First-principles data

With rev-vdW-DF2//r2SCAN+rVV10, we obtain for the reaction [C6H13S]* + HfCl4 → Cl* + [C6H13S]HfCl3 at a full inhibitor layer of hexanethiol (bound by HexSH → C6H13S* + ½ H2; 5.7 per nm²) on Ru (0001), bare (supercell area of 1.57 nm²) (remark: not checked against measurements; the separated products may be too high) a reaction energy from the separated reactants to the separated products of 1.84 eV.
Calculations on the elementary step CH3C(CH)N* + O* → CH3C(C)N* + OH* on Mo(321) with RPBE//rev-vdW-DF2 (remark: not checked against measurements) yield a reaction energy at infinite separation of the adsorbed species of 0.30 eV.
With RPBE//r2SCAN+rVV10, we obtain for the reaction O-SiH2(NEt2)* + H → O-SiH2(NEtCHMe)* + H2 (hydrogen abstraction by a radical; following O-H* + SiH2(NEt2)2 → O-SiH2(NEt2)* + HNEt2; the grafted Si is bonded to one O of the surface) on α-cristobalite SiO2(101) with 4.9 single silanols per nm² (1.63 nm² cell) (remark: not checked against measurements) a reaction energy from separated reactants to separated products of -0.57 eV, an energy of reaction with all products still adsorbed, relative to the isolated reactants of -0.57 eV and a volatile by-product desorption energy of 0.01 eV.